filled beta-Mn-type Ni₂Mo₃N, carbon substitutional on nitrogen, 1/4 substitution | r²SCAN | lattice parameter a 6.620 Å | average bond length at the dopant site (6 nearest neighbors) 2.084 Å | relative change in volume per atom 0.461 %
rutile SnO2 (P42/mnm), Ag substituting for Sn, 1 in 8 | r²SCAN | lattice parameter a 4.782 Å | lattice constant c 3.186 Å | average bond length at the dopant site (6 nearest neighbors) 2.072 Å | relative change in volume per atom 0.472 %
TiSi2-type Al₂Ru, oxygen substitutional on aluminum, 1/16 substitution | r²SCAN | lattice parameter a 4.654 Å | lattice parameter b 7.974 Å | lattice constant c 8.852 Å | average bond length at the dopant site (10 nearest neighbors) 2.579 Å | relative change in volume per atom -0.541 %
Zn₂Cd₃S₃Te₂ (Cm), gallium substitutional on cadmium (site 3 of 3), 1/9 substitution | r²SCAN | lattice parameter a 7.292 Å | lattice parameter b 4.208 Å | lattice constant c 17.48 Å | average bond length at the dopant site (4 nearest neighbors) 2.561 Å | relative change in volume per atom -0.171 %
MoW₃S₂Se₆ (P-6m2) | r2SCAN+D3(BJ) | lattice parameter a 3.263 Å | lattice constant c 25.81 Å
Sn₂Ti₃N₅ (C2/m) | GGA-PBEsol | lattice parameter a 11.62 Å | lattice parameter b 3.073 Å | lattice constant c 7.736 Å | crystallographic density Dx 6.298 g/cm^3 | average distance from each atom to its closest neighbor 2.039 Å | lattice parameter β (conventional cell) 120.6 deg
FeB4O7 (Cmcm), Cu substituting for Fe, 1 in 4 | r²SCAN | lattice parameter a 10.83 Å | lattice parameter b 6.547 Å | lattice constant c 5.164 Å | average bond length at the dopant site (5 nearest neighbors) 2.083 Å | relative change in volume per atom -0.596 %
Sn₂In₃Mg, (010) film, with a thickness of about 14 Å, orientation given in the ordered crystal's own axes | GGA-PBEsol | lattice parameter a 4.382 Å | lattice parameter b 4.794 Å | average distance from each atom to its closest neighbor 3.153 Å | distance between the outermost atomic planes 11.76 Å
Ga₄SnO₇ (Pmn2₁), aluminum substitutional on tin, 1/4 substitution | r²SCAN | lattice parameter a 12.92 Å | lattice parameter b 5.343 Å | lattice constant c 5.090 Å | average bond length at the dopant site (3 nearest neighbors) 1.780 Å | relative change in volume per atom 0.606 %
Hf2Se3Te (C2/m), Bi substituting for Te, 1 in 4 | r2SCAN+D3(BJ) | lattice parameter a 26.79 Å | lattice parameter b 3.760 Å | lattice constant c 6.570 Å | average bond length at the dopant site (3 nearest neighbors) 2.982 Å | relative change in volume per atom -0.362 %
CuLa₃O₆ (Cmc2₁) | r²SCAN | lattice parameter a 9.367 Å | lattice parameter b 11.78 Å | lattice constant c 5.731 Å
Bi₃Hf₂Cu (P-4m2), arsenic substitutional on bismuth (8-fold site), 1/12 substitution | r²SCAN | lattice parameter a 4.007 Å | lattice constant c 8.621 Å | average bond length at the dopant site (8 nearest neighbors) 2.801 Å | relative change in volume per atom -1.996 %
CdSn2Se2S (I4/mmm) | r2SCAN+rVV10 | lattice parameter a 4.179 Å | lattice constant c 17.23 Å | crystallographic density Dx 5.958 g/cm^3 | average distance from each atom to its closest neighbor 2.698 Å | mean nearest-neighbour (NN) distance of sulfur for a coordination number of 6 2.868 Å | mean nearest-neighbour (NN) distance of selenium for a coordination number of 6 2.957 Å
Ga₃CuHf₃ (C2/m), zirconium substitutional on hafnium (9-fold site), 1/18 substitution | r²SCAN | lattice parameter a 9.984 Å | lattice parameter b 3.969 Å | lattice constant c 13.04 Å | average bond length at the dopant site (9 nearest neighbors) 2.877 Å | relative change in volume per atom 0.202 %
ZrHf₂SeTe₅ (P3m1) | r2SCAN+D3(BJ) | lattice parameter a 3.936 Å | lattice constant c 20.04 Å
WV₆ (P-1) | r²SCAN | lattice parameter a 4.249 Å | lattice parameter b 4.991 Å | lattice constant c 5.017 Å | crystallographic density Dx 8.488 g/cm^3 | average distance from each atom to its closest neighbor 2.585 Å | mean nearest-neighbour (NN) distance of tungsten for a coordination number of 8 2.611 Å
Pt₄Co₅ (I4/mmm) | r²SCAN | lattice parameter a 7.859 Å | lattice constant c 3.795 Å | crystallographic density Dx 15.23 g/cm^3 | average distance from each atom to its closest neighbor 2.494 Å | minimum interatomic distance 2.465 Å
V₅B₂C (I4/mcm), titanium substitutional on vanadium (8-fold site), Ti doping level: 5% | r²SCAN | lattice parameter a 5.566 Å | lattice constant c 10.24 Å | average bond length at the dopant site (8 nearest neighbors) 2.389 Å | relative change in volume per atom 0.903 %
Rh₂MoMg (P4/mmm), indium substitutional on magnesium, 1/8 substitution | r²SCAN | lattice parameter a 2.861 Å | lattice constant c 7.227 Å | average bond length at the dopant site (12 nearest neighbors) 2.792 Å | relative change in volume per atom 0.789 %
AlZnMg (P-62m), cadmium substitutional on magnesium, Cd doping level: 16.7% | r²SCAN | lattice parameter a 6.786 Å | lattice constant c 3.977 Å | average bond length at the dopant site (11 nearest neighbors) 2.992 Å | relative change in volume per atom 0.585 %
Al₂FeLaO₆ (R3) | r²SCAN (remark: not the ground state) | lattice parameter a 5.175 Å | lattice constant c 13.30 Å
Zn₂Hg₃Te₅ (C2), cadmium substitutional on mercury (site 2 of 2), 1/9 substitution | r²SCAN | lattice parameter a 14.21 Å | lattice parameter b 6.390 Å | lattice constant c 10.05 Å | average bond length at the dopant site (4 nearest neighbors) 2.833 Å | relative change in volume per atom -0.005 %
Rb2ThAg2Se4 (C2/m), Sb substituting for Se (4-fold site), 8.33% Sb | r²SCAN | lattice parameter a 15.92 Å | lattice parameter b 4.316 Å | lattice constant c 8.294 Å | average bond length at the dopant site (4 nearest neighbors) 2.893 Å | relative change in volume per atom 1.714 %
MgZrNi2Bi2 (Fdd2), Nb substituting for Zr, 1 in 4 | r²SCAN | lattice parameter a 8.770 Å | lattice parameter b 8.766 Å | lattice constant c 12.40 Å | average bond length at the dopant site (4 nearest neighbors) 2.561 Å | relative change in volume per atom -0.833 %